Computed values

* YRh₂Zn₄ (P4₂/mnm), (100)-oriented surface, 3.7 Å thick: optB88-vdW (remark: doubtful: it includes the strain energy of another functional's geometry) surface energy γ 1.39 J m-2